Simulation summary

- Ga2 In6 Sr1 in P4/mmm, substitutional Pb on the Ga site (PbGa), site fraction 1/8: DFT (PBEsol) (remark: doubtful) electronic DOS in a window of about ±0.4 eV centered on the Fermi energy 0.419 states/eV per atom
- Bi3 In13 in Amm2, neutral interstitial H ($\mathrm{H_{i}}$), supercell size: 32 atoms: hybrid DFT (HSE06) electronic DOS in a window of about ±0.4 eV centered on the Fermi energy 0.408 states/eV per atom
- ordered Zr$_{0.5}$Ti$_{0.5}$MoC$_{2}$ in P-1: r2SCAN+SOC electronic DOS in a window of about ±0.4 eV centered on the Fermi energy 0.325 states/eV per atom
- HfRhP in P31m, neutral Hf-on-Rh antisite, 27-atom cell: SG4 electronic DOS in a window of about ±0.4 eV centered on the Fermi energy 0.470 states/eV per atom
- N1 Nb1 Ta1 Zr1 in P4/nmm: SG4 electronic DOS in a window of about ±0.4 eV centered on the Fermi energy 0.672 states/eV per atom
- C1 Fe1 La2 Zn1 in P4/mmm, substitutional In on the Zn site (InZn), site fraction 1/6: DFT (PBEsol) (remark: doubtful: the cells may be in different spin or electronic states, so their differences needn't come from the stated change) electronic DOS in a window of about ±0.4 eV centered on the Fermi energy 0.709 states/eV per atom, total spin moment m$_{s}$ of the cell 0.089 Bohr magnetons, largest single-site spin moment (m$_{max}$) 1.006 Bohr magnetons
- Ag1 Pt1 Sr4 in P4/mmm: DFT (PBEsol) electronic DOS in a window of about ±0.4 eV centered on the Fermi energy 0.645 states/eV per atom
- SrPd2Ga in P63/mmc, neutral Sr vacancy, 32-atom cell: DFT (PBEsol) electronic DOS in a window of about ±0.4 eV centered on the Fermi energy 0.434 states/eV per atom
- Pt1 Ta1 in P4/nmm, substitutional Ni on the Pt site (NiPt), site fraction 1/16: DFT (r2SCAN) electronic DOS in a window of about ±0.4 eV centered on the Fermi energy 0.460 states/eV per atom
- Mn1 Ru15 Si8 in Cm: DFT-LDA electronic DOS in a window of about ±0.4 eV centered on the Fermi energy 0.796 states/eV per atom, electron spin polarization in an energy window around E$_{F}$ -0.59 %, largest single-site spin moment (m$_{max}$) 2.249 Bohr magnetons
- NiAs-type ScTe in P6$_{3}$/mmc, substitutional B on the Te site (BTe), 5.56% B-doped: DFT-LDA electronic DOS in a window of about ±0.4 eV centered on the Fermi energy 0.774 states/eV per atom
- D88 Ti$_{5}$Si$_{3}$, substitutional W on the Ti site (WTi) (8-fold site), site fraction 1/20: hybrid DFT (HSE06) electronic DOS in a window of about ±0.4 eV centered on the Fermi energy 0.420 states/eV per atom
- Co2 Er1 Si2 in I4/mmm, substitutional Al on the Si site (AlSi), 25% Al-doped: DFT (r2SCAN) (remark: doubtful: the cell isn't fully relaxed) electronic DOS in a window of about ±0.4 eV centered on the Fermi energy 0.616 states/eV per atom, electron spin polarization in an energy window around E$_{F}$ -28.23 %, total spin moment m$_{s}$ of the cell 5.77 Bohr magnetons, largest single-site spin moment (m$_{max}$) 2.931 Bohr magnetons
- Fe7 Ni1 in P4/mmm, substitutional Mn on the Fe site (MnFe) (site 2 of 3), site fraction 1/28: DFT (PBEsol) (remark: doubtful) electronic DOS in a window of about ±0.4 eV centered on the Fermi energy 1.304 states/eV per atom, electron spin polarization in an energy window around E$_{F}$ 7.60 %, total spin moment m$_{s}$ of the cell 26.46 Bohr magnetons, largest single-site spin moment (m$_{max}$) 2.082 Bohr magnetons
- Co2 Mo1 Ni1 in I-4m2, substitutional vanadium on the Mo site, site fraction 1/9: MGGAC (remark: doubtful) electronic DOS in a window of about ±0.4 eV centered on the Fermi energy 0.658 states/eV per atom, electron spin polarization in an energy window around E$_{F}$ 9.31 %, total spin moment m$_{s}$ of the cell 22.61 Bohr magnetons, largest single-site spin moment (m$_{max}$) 1.600 Bohr magnetons
- NbRhAu in I4mm, neutral Rh-on-Au antisite, 27-atom cell: hybrid DFT (HSE06) electronic DOS in a window of about ±0.4 eV centered on the Fermi energy 0.416 states/eV per atom